Computed values

crystal  system  functional  remark  result
Al1 As1  oxygen–carbon defect pair (O_As–C_As), charge 0, Cs symmetry, local vibrational mode: the 2nd highest of 12 found about its light atoms  HSE06 at r²SCAN's lattice  further local modes may be missing  harmonic wavenumber (64-site cell, one k-point) 615 cm-1
amorphous mixed oxide of indium, gallium and zinc in the atomic proportions 3:1:2  Zn atom (bonded to 4 O; 2.73 Å from the defect) at an O vacancy (charge +2; the missing O was bonded to 2 In and 1 Zn; nearest metals Zn at 2.2 Å, In at 2.3 Å, In at 2.4 Å, Zn at 2.7 Å and In at 3.0 Å)  HSE06 on r²SCAN geometries  such values missed their lab check; a learned potential made the glass; includes a lasting rearrangement of the glass; the sign means little, as η is near 1  quadrupole coupling C_Q of ⁶⁷Zn -13.6 MHz